DFT results

compound, space group, theory, bulk modulus K [GPa]
hexagonal AlCuPr, P-62m, r²SCAN, 73
Pr2Mn3Cu9As7, P-6, r²SCAN, 103
Y3IrO7, Cmcm, r²SCAN, 177
triclinic F7O5V4, P1, r2SCAN+U, 33
trigonal Ag5HgO6Sb, P-31c, r²SCAN, 115
orthorhombic CaPdYZn, Amm2, r²SCAN, 57
rhombohedral IrNi3Y2, R-3m, r²SCAN, 149
Zr4IrZn3, Pmmm, r²SCAN, 130
CaMoO3, C2/c, r2SCAN+U, 174
orthorhombic Mn3Rh13, Amm2, r²SCAN, 231
tetragonal CoGaO6W, P42nm, r2SCAN+U, 242
hexagonal Ga2MnTa6, P-62m, r²SCAN, 208
rhombohedral LaNOSr, R3m, r²SCAN, 104
tetragonal Al5NbRh4, P4/mmm, r²SCAN, 197
cubic Ga2La5Ru3, I213, r²SCAN, 75
orthorhombic AlGeHf, Cmcm, r²SCAN, 115